{"formula": "V2GaC", "sg": "P63/mmc", "case": "(11-20) surface, 5.8 Å film", "xc": "GAM", "theoretical E_gap [eV]": 0.00}
{"formula": "Ba3Sr2In4(10-11) slab", "sg": "P-3m1", "case": "18.4 Å film", "xc": "DFT (r2SCAN)", "⟨dNN⟩ [Å]": 3.368, "slab thickness between the outermost nuclei [Å]": 18.85, "minimum atomic pair distance r_min [Å]": 2.893}
{"formula": "RuNi4", "sg": "I4/m", "xc": "DFT (r2SCAN)", "unit-cell parameter a [Å]": 5.608, "lattice constant c [Å]": 3.510}
{"formula": "Y3RhPd2InSn2", "sg": "Amm2", "case": "(110) surface, 5.3 Å film", "xc": "r²SCAN+SOC", "remark": "doubtful: it includes the strain energy of another functional's geometry", "specific surface energy [J m⁻²]": 1.40}
{"formula": "MgCd2Te3(110) slab", "sg": "Cmc2_1", "case": "9.0 Å film", "xc": "sX-LDA", "theoretical E_gap [eV]": 2.37}
{"formula": "delta-MoC", "xc": "DFT (PBEsol)", "theoretical E_gap [eV]": 0.00, "lab value": "band gap = 0 eV (NaCl type, a metal, no gap)"}
{"formula": "IrIn2", "sg": "Fm-3m", "case": "(110) surface, 11.2 Å film", "xc": "DFT (PBEsol)", "remark": "doubtful", "average DOS within approximately ±0.2 eV of the Fermi level [states/eV per atom]": 0.458}
{"formula": "ZnAl2SiN4", "sg": "I-42m", "xc": "DFT (PBEsol)", "remark": "doubtful: it relaxed to a cell whose proportions differ from the given one's by over 8%", "volume [Å³ per atom]": 10.4}
{"formula": "HfZrNb2Sn2(100) slab", "sg": "I4mm", "case": "8.0 Å film", "xc": "hybrid DFT (HSE06)", "remark": "doubtful: it includes the strain energy of another functional's geometry", "specific surface energy [J m⁻²]": 2.15}
{"formula": "In3P2As(10-10) slab", "sg": "P6_3mc", "case": "7.3 Å film", "xc": "hybrid DFT (HSE06)", "specific surface energy [J m⁻²]": 0.52}
{"formula": "antifluorite Li6CoO4", "case": "lithium-site sodium (Na_{Li}) (site 2 of 2), 1 in 24", "xc": "DFT (r2SCAN)", "net magnetic moment of the simulation cell (spin only) [μB]": 12, "largest on-site spin moment [μB]": 2.474}
{"formula": "RuCoNi(100) slab", "sg": "C2/m", "case": "10.5 Å film", "xc": "DFT (PBEsol)", "average DOS within approximately ±0.2 eV of the Fermi level [states/eV per atom]": 1.406, "spin polarisation near the Fermi level [%]": -3.90, "largest on-site spin moment [μB]": 1.226}
{"formula": "layered perovskite Sr2RuO4(001) slab", "sg": "I4/mmm", "case": "19.0 Å film", "xc": "DFT-LDA", "average DOS within approximately ±0.2 eV of the Fermi level [states/eV per atom]": 0.469}
{"formula": "NbCu2(10-10) slab", "sg": "P6_3/mmc", "case": "8.4 Å film", "xc": "DFT (r2SCAN)", "⟨dNN⟩ [Å]": 2.487, "slab thickness between the outermost nuclei [Å]": 7.021, "minimum atomic pair distance r_min [Å]": 2.358}
{"formula": "SrSn2Te3(11-20) slab", "sg": "P-3m1", "case": "6.8 Å film", "xc": "hybrid DFT (HSE06)", "theoretical E_gap [eV]": 0.60}
{"formula": "BaSr3V2O8", "sg": "Amm2", "xc": "PET-OMat-S (machine-learned potential)", "compression modulus [GPa]": 108}